Computed values

We ran HSE06 on a C dangling bond with three Si neighbors and an added H atom near the polar 4H-SiC/SiO2 interface (1.0 Å into the 4H-SiC from its (000-1) carbon-face interface with SiO2 (interface 2)) (remark: one site in one model; a lower structure may be missing; this method missed its lab check) and found that its binding energy (positive if bound) relative to a free H atom (charge 0 before and after) is 4.45 eV, its binding energy (positive if bound) relative to a free H atom (Fermi level at the VBM of 4H-SiC) is 4.45 eV, its binding energy (positive if bound) relative to a free H atom (Fermi level at mid-gap of 4H-SiC) is 4.45 eV and its binding energy (positive if bound) relative to a free H atom (Fermi level at the CBM of 4H-SiC) is 3.08 eV.

When a shorted capacitor of wurtzite GaN (0001) between Ti-ended TiN(111) electrodes (8 cation planes thick, rock-salt TiN strained to fit the film, abrupt single-domain model) is calculated with PBEsol with a finer k-mesh on r2SCAN+rVV10 geometries (remark: the same calculation in HSE06 missed its lab check; the electrode is strained by up to 6.6%; carriers spilled into the film in r2SCAN+rVV10, so barriers and fields reflect a pinned band edge, not the interface; in GaN, electron barriers came out too high and hole barriers too low), the electron barrier (interface that the polarization points away from) is -0.11 eV, the electron barrier (interface that the polarization points toward) is 0.48 eV, the hole barrier (interface that the polarization points away from) is 2.01 eV and the hole barrier (interface that the polarization points toward) is 1.42 eV.

We ran HSE06 on Ag replacing In (Ag_In) in ordered In0.125Al0.875N (Cm, monoclinic) (ordered alloy) and found that its emission width at 300 K (electron capture at charge -1) is 0.50 eV.

We ran ωB97M-V/SMD//B3LYP-D4 with no outer waters on the aqueous [Co(C2O4)(H2O)4]⁺ ion (octahedral, singlet, ligand bound by 2 carboxyl O; ligand, in any protonation state: oxalate) and found that its Wiberg bond order from Co to the ligand's carboxyl O is 0.47, its lowest Wiberg bond order from Co to water is 0.29 and its highest Wiberg bond order from Co to water is 0.34.

When cyclo[C(CH2CH3)CH2CH2CH2CHCH] adsorbed on Mo(110) is calculated with r2SCAN+rVV10//rev-vdW-DF2 (remark: the same calculation in rev-vdW-DF2 missed its lab check), the formation energy (against CH4(g) and H2(g)) is 5.49 eV.

We ran r2SCAN+rVV10//rev-vdW-DF2 on the dissociation of adsorbed C2H6 into adsorbed C2H5 and H on the Al/Co-terminated CoAl(110) surface (remark: the same calculation in rev-vdW-DF2 missed its lab check; the slab's lower magnetic state isn't used) and found that its activation barrier from the adsorbed reactant is 0.51 eV and its energy of the transition state relative to the gas-phase reactant is 0.26 eV.

When Cl loss from HfCl3* to give HfCl2* and Cl* on the Si-terminated (210) facet of HfSi (axis convention b < c < a) is calculated with RPBE//rev-vdW-DF2, the activation barrier from the adsorbed reactant is 1.06 eV.

When Sb replacing Ni (Sb_Ni) in B31 nickel monosilicide is calculated with RPBE (remark: not checked against measurements), the relaxation volume is 19.2 Å³, the slope of the formation energy with tensile biaxial strain in the (001) plane is -271 meV/% and the slope of the formation energy with tensile strain under uniaxial stress along [100] is -20 meV/%.

We ran r2SCAN+rVV10//rev-vdW-DF2 on RhF3 adsorbed on Rh(111) (remark: the same calculation in rev-vdW-DF2 missed its lab check; some starts fell apart, so it may be short-lived; the slab's lower magnetic state isn't used) and found that its adsorption energy (negative if bound) is -4.02 eV and its formation energy (against Rh(s), HF(g) and H2(g)) is 0.70 eV.

When O interstitial in 4:1:1 (In:Ga:Zn) amorphous In-Ga-Zn oxide (at a site where it rests at charge 0 as a peroxide ion, with O bonded to Zn at 2.08 Å, In at 2.16 Å, and O bonded to In at 2.18 Å, In at 2.31 Å, Zn at 2.36 Å, Fermi level at the conduction band minimum, against ½O2) is calculated with DD-PBE0 (remark: a learned potential made the glass; not checked against measurements, and a related check on crystals missed; a single hole may be bound too weakly; one site in one model), the formation energy (charge -1) is 0.25 eV.

We ran DLPNO-CCSD(T)/CBS//B3LYP-D4 plus ωB97M-V/SMD solvation on the aqueous cleavage of the Si-O bond of Si(CH3)(OH)2-OSiH3 (a cluster model of a low-k organosilicate) by HF2⁻ (3 further explicit waters, etchant at 1 mol/L, associative path) (remark: this method missed its lab check) and found that its Gibbs energy of the reactant complex relative to the separated reactants (25 °C) is 15.8 kJ/mol, its Gibbs energy of the first transition state relative to the separated reactants (Si-F forms and H transfer, 25 °C) is 67.1 kJ/mol, its Gibbs energy of the intermediate relative to the separated reactants (adduct, 25 °C) is 47.0 kJ/mol, its Gibbs energy of the second transition state relative to the separated reactants (Si-O breaks and H transfer, 25 °C) is 54.9 kJ/mol and its Gibbs energy of the product complex relative to the separated reactants (25 °C) is 10.9 kJ/mol.

We ran dielectric-dependent r2SCAN hybrid on r2SCAN geometries on boron on the gallium sublattice at a threading mixed dislocation with b = 1/3⟨11-23⟩ in gallium nitride (P63mc, hexagonal) (1/3⟨11-23⟩(1-100) slip system, dislocation line along [0001], lowest-energy core configuration found, 1 defect per 10.4 Å of dislocation length) (remark: the same calculation in r2SCAN missed its lab check in Si; may not be converged with the cell's size) and found that its binding energy to the dislocation (positive if they attract, charge 0) is 2.77 eV.

We ran HSE06-D3(BJ)//r2SCAN+rVV10 on the reaction SiHCl* → Si* + HCl(g) (elimination from an adsorbed fragment; the group's Cl leaves with one of its own H atoms) bridging the two atoms of one dimer (Ge and Ge) on otherwise hydrogen-terminated Si(001) 2x1 surface whose outermost substrate layer is Ge (slab model with a 2.36 nm² lateral cell) (remark: not checked against measurements) and found that its activation barrier is 2.64 eV and its reverse barrier (from the adsorbed products) is 0.44 eV.

We ran r2SCAN+rVV10 on one CH4 molecule on suspended single-layer h-BN with a tetravacancy (one N plus its three neighbors) whose 6 edge atoms are substituted with O (remark: r2SCAN+rVV10 missed its lab check on the few such cases measured) and found that its energy relative to the free gas (at the transition state for passing through) is 1.88 eV, its adsorption energy (in its physisorption well, negative if bound) is -0.163 eV and its barrier to pass through the sheet from its physisorption well is 2.04 eV.

We ran r2SCAN+rVV10//rev-vdW-DF2 on Cp adsorbed on Ru(10-15) (remark: the same calculation in rev-vdW-DF2 missed its lab check) and found that its formation energy (against CH4(g) and H2(g)) is 3.78 eV.

We ran ωB97X-D3(BJ) on gaseous TeH(vinyl) (name: hydrido(vinyl)tellurium) and found that its Hirshfeld charge on the Te atom is 0.07 e, its Hirshfeld charge on the lone H on the central Te is 0.00 e and its Hirshfeld charge on the vinyl ligand is -0.07 e.

When the gas-phase dissociative ionization e⁻ + Sn(NHMe)(NEtMe) → Sn(NEtMe) + NHMe⁺ (rearranged) + 2 e⁻ is calculated with ωB97M-V//ωB97X-D3(BJ) (remark: not checked against measurements), the thermochemical threshold energy at 0 K is 8.83 eV.

When an O atom (neighbours Ga at 1.89 Å (which has 4 O), Zn at 1.94 Å (4 O), In at 2.17 Å (5 O), Zn at 2.21 Å (4 O)) in low-density amorphous InGaZnO4 (5.24 g/cm³) (quenched sample no. 1, free of defects, convolved with a 1 eV broadening function, energies calibrated on the observed peak of ZnO) is calculated with LAK with a full core hole on r2SCAN geometries (remark: not checked against measurements; a learned potential made the glass), the peak cross-section of the O K-edge absorption (the only peak) is 1.41 Mb.

We ran HSE06 (partly with r2SCAN force constants) + T-matrix and Boltzmann transport on a vacancy on B's site in zinc-blende BP (F-43m) (charge -3, no free-carrier scattering, 1e20 defects/cm³) (remark: the same calculation in r2SCAN missed its lab check on dopants that give free carriers; from a small supercell, whose images affect the defect strongly; a lower structure may have been missed; this charge state may not be the stable one) and found that its reduction of the lattice thermal conductivity at 300 K is 66 % and its added thermal resistivity at 300 K is 3.6 m K/kW.

We ran ωB97M-V/SMD//B3LYP-D4 on cleavage by F⁻ in water of the Si–N bond of a corner Si(OH)-NH unit in the silicon nitride cage cluster Si4(NH)6 with its remaining corners capped by H (3 additional explicit H₂O, etchant at 1 mol L⁻¹, associative reaction path) (remark: this method missed its lab check; the change with temperature is unreliable; ωB97M-V's Si-N barriers are far below those from measured etch rates) and found that its Gibbs energy barrier at 80 °C (largest rise from the reactants or any minimum reached first) is 64.5 kJ/mol and its log10 of the Eyring rate per bond in s⁻¹ (80 °C, 1 mol/L of etchant) is 3.3.

We ran RPBE//rev-vdW-DF2 on I loss from SiClI3* to give SiClI2* and I* on the Si-terminated (210) facet of TiSi (axis convention b < c < a) (remark: not checked against measurements; an adsorbate has partly split) and found that its reaction energy (each species adsorbed separately) is -0.67 eV.

When the etch step *OH + *OH → *O + H2O(g) (H2O forming from OH and a neighbouring OH; once the site has reacted with 2 HCl) on clean a-HfO2 (periodic surface cell, 1.19 nm² in area) is calculated with transition-state theory on r2SCAN+rVV10 (remark: not checked against measurements; one patch of a glass that a learned potential made; the initial surface may have a lower form; the products lie above the transition state), the log10 of the rate constant of crossing the barrier in s⁻¹ (25 °C) is -6.0, the log10 of the rate constant of crossing the barrier in s⁻¹ (250 °C) is 2.2 and the log10 of the rate constant of crossing the barrier in s⁻¹ (600 °C) is 6.6.

When an O atom (bonded to Mo) of intact adsorbed MoO2Cl2 on hydroxylated wurtzite ZnO(0001), with 5.6 bridging OH per nm² (coverage 0.92 per nm²) is calculated with r2SCAN ΔSCF on r2SCAN+rVV10 geometries (remark: not checked against measurements; the slab has an unscreened polarization field; partly dissociated, with a bond stretched by over 18%; a bond of the surface opens; less sure, as electrons probably drifted into a level that the hole pulls down), the core-level O 1s binding-energy shift (relative to O bonded to Mo in gaseous MoO2Cl2) is -4.15 eV and the final-state (screening) part of the O 1s shift (relative to O bonded to Mo in gaseous MoO2Cl2) is -1.49 eV.

We ran rev-vdW-DF2 on N on S's site beside N on S's site across the layer in free-standing monolayer 2H-WS2 (remark: not checked against measurements) and found that its binding energy (positive if they attract) (between neutral defects) is -0.11 eV.